Simulation summary

Formula & Symmetry & System & Method & Remark & Result \\
\hline
4H-SiC & P63mc & Fe on Si's site, 4H polytype, charge +1, spin 3/2, on the hexagonal site of Si, about C3v symmetry, nucleus: C with 3 Si at 1.87 to 1.88 Å and 1 Fe at 1.94 Å, 1.94 Å from the atom with the most spin & r2SCAN on HSE06 geometries & the ground state is unsure & spin density integrated over the atom's Voronoi cell 0.179 electrons \\
Si2N2O & Cmc21 & C on N's site next to interstitial H, charge -1, spin 1/2, about C1 symmetry, nucleus: Si with 1 O at 1.63 Å, 2 N at 1.73 to 1.75 Å and 1 C at 1.77 Å, 2.65 Å from the atom with the most spin & DD-PBE0 on HSE06 geometries & this charge is never the stable one & spin density integrated over the atom's Voronoi cell 0.027 electrons \\
monoclinic HfO2 & P21/c & W on Hf's site, charge +1, spin 1/2, about C1 symmetry, nucleus: Hf with 7 O at 2.04 to 2.23 Å, 3.42 Å from the atom with the most spin & PBEsol on HSE06 geometries & - & spin density integrated over the atom's Voronoi cell 0.009 electrons \\
silicon (Si) & - & ($\mathrm{Al_{Si}}$–$\mathrm{B_{Si}}$) defect complex, charge -1, spin 1/2, about C3v symmetry, nucleus: Si with 4 Si at 2.36 to 2.40 Å, 3.61 Å from the atom with the most spin, mean of 3 alike & r2SCAN on HSE06 geometries & probably depends on the cell's size & spin density integrated over the atom's Voronoi cell 0.040 electrons \\
β-silicon nitride & P6$_{3}$/m & $\mathrm{Fe_{Si}}$ center, charge -1, spin 5/2, about Cs symmetry, nucleus: Si with 4 N at 1.68 to 1.75 Å, 3.01 Å from the atom with the most spin, mean of 3 alike & DD-PBE0 on HSE06 geometries & - & spin density integrated over the atom's Voronoi cell 0.015 electrons \\
alpha-quartz silica & P3$_{2}$21 & ($\mathrm{N_{O}}$–$\mathrm{P_{Si}}$) defect complex, charge -1, spin 1/2, about C1 symmetry, nucleus: Si with 4 O at 1.60 to 1.62 Å, 2.99 Å from the atom with the most spin & hybrid DFT (HSE06) & this charge is never the stable one & spin density integrated over the atom's Voronoi cell 0.001 electrons; s-projected spin magnetization within the atom's PAW sphere -0.001 electrons; p-orbital spin population in the atom's PAW sphere -0.001 electrons; d contribution to the site's PAW-sphere spin magnetisation 0.001 electrons \\
zinc-blende SiGe & F-43m & vacancy of Ge next to interstitial F, an ordered alloy, charge -1, spin 1, about Cs symmetry, nucleus: Si with 4 Ge at 2.40 to 2.41 Å, 2.41 Å from the atom with the most spin, mean of 2 alike & hybrid DFT (HSE06) & - & spin density integrated over the atom's Voronoi cell 0.052 electrons; s-projected spin magnetization within the atom's PAW sphere 0.003 electrons; p-orbital spin population in the atom's PAW sphere 0.013 electrons; d contribution to the site's PAW-sphere spin magnetisation 0.003 electrons \\
monoclinic zirconium dioxide & P2$_{1}$/c & $\mathrm{C_{i}}$ center, charge +1, spin 1/2, about C1 symmetry, nucleus: C with 2 O at 1.40 Å and 2 Zr at 2.34 to 2.39 Å, part of the defect and with the most spin & r2SCAN on HSE06 geometries & this charge is never the stable one & spin density integrated over the atom's Voronoi cell 0.564 electrons \\
β-gallium(III) oxide & - & ($\mathrm{O_{i}}$–$\mathrm{O_{i}}$) defect complex, charge -1, spin 1/2, about Ci symmetry, nucleus: Ga with 5 O at 1.84 to 1.98 Å, 1.97 Å from the atom with the most spin, mean of 2 alike & PBEsol on HSE06 geometries & this charge is never the stable one & spin density integrated over the atom's Voronoi cell -0.003 electrons \\
gallium arsenide (GaAs) & - & $\mathrm{Cl_{As}}$ center, charge +1, spin 1/2, about C3v symmetry, nucleus: Ga with 3 As at 2.45 to 2.46 Å, with the most spin & DD-PBE0 on HSE06 geometries & this charge is never the stable one & spin density integrated over the atom's Voronoi cell 0.360 electrons \\
rutile titanium dioxide & - & $\mathrm{Fe_{Ti}}$ center, charge +1, spin 3/2, about C2v symmetry, nucleus: Fe with 6 O at 1.77 to 2.04 Å, part of the defect and with the most spin & DD-PBE0 on HSE06 geometries & this charge is never the stable one; the ground state is unsure & spin density integrated over the atom's Voronoi cell 2.542 electrons \\
indium phosphide (InP) & - & $\mathrm{O_{P}}$ center, charge 0, spin 1/2, about Td symmetry, nucleus: P with 4 In at 2.56 Å, 7.23 Å from the atom with the most spin, mean of 12 alike, the higher in isotropic coupling's size of 2 such & PBEsol on HSE06 geometries & - & spin density integrated over the atom's Voronoi cell 0.001 electrons \\
c-indium(III) oxide & - & $\mathrm{Fe_{In}}$ center, charge 0, spin 5/2, on the In site with 6 O at a mean 2.19 Å, about C2 symmetry, nucleus: In with 6 O at 2.12 to 2.24 Å, 3.35 Å from the atom with the most spin, mean of 2 alike & hybrid DFT (HSE06) & - & spin density integrated over the atom's Voronoi cell 0.001 electrons; p-orbital spin population in the atom's PAW sphere 0.001 electrons \\
HfZrO4 & Pc & Cu on Hf's site, polar orthorhombic phase, Hf and Zr in alternate (001) planes, charge 0, spin 3/2, about C1 symmetry, nucleus: Cu with 6 O at 1.96 to 2.17 Å, part of the defect and with the most spin & PBEsol on HSE06 geometries & a lower, rearranged state exists & spin density integrated over the atom's Voronoi cell 0.892 electrons \\
C & Fd-3m & interstitial C, charge +1, spin 1/2, about D2 symmetry, nucleus: C with 4 C at 1.52 to 1.55 Å, 2.45 Å from the atom with the most spin, mean of 4 alike & r2SCAN on HSE06 geometries & - & spin density integrated over the atom's Voronoi cell 0.001 electrons \\
zircon-type hafnium silicate & - & $\mathrm{Ge_{Hf}}$ center, charge -1, spin 1/2, about C2v symmetry, nucleus: Ge with 6 O at 2.07 to 2.20 Å, part of the defect and with the most spin & PBEsol on HSE06 geometries & this charge is never the stable one & spin density integrated over the atom's Voronoi cell 0.411 electrons \\
rutile tin dioxide & - & $\mathrm{O_{i}}$ center, charge +1, spin 1/2, about C1 symmetry, nucleus: Sn with 6 O at 1.96 to 2.10 Å, 2.09 Å from the atom with the most spin & PBEsol on HSE06 geometries & - & spin density integrated over the atom's Voronoi cell 0.001 electrons \\